First-principles data

compound & symmetry & method & atomic volume [A^3/atom] \\
\hline
Ti2Hf & P6/mmm, no. 191 & r²SCAN & 19.1 \\
FeMnSi2N4 & Pc, no. 7 & r²SCAN & 10.5 \\
CuPS3 & P4_2/mnm, no. 136 & r²SCAN+rVV10 & 20.4 \\
DySCl & Pmmn, no. 59 & r²SCAN+rVV10 & 26.3 \\